DFT results

Calculations on a surface Hf atom (bonded to 4 O and 2 F, and to Cl of the adsorbate; 1.1 Å below the adsorbate-free surface's top heavy atom) beside reacted SiCl4 (split into Cl3Si (on Hf and O) and Cl (on Hf)) on fluorinated monoclinic HfO2(001), with 7.6 bridging F per nm² (coverage 0.95 per nm²) with PBEsol ΔSCF on r2SCAN+rVV10 geometries (remark: its lab check passed, but had no case like this; one of several forms of this termination; the surface is metastable, as it has a lower form; other products may be lower; less sure for a transition metal in a compound) yield a hafnium 4f7/2 core-electron binding energy shift (ΔCEBE) from the same level in the substrate of 0.10 eV.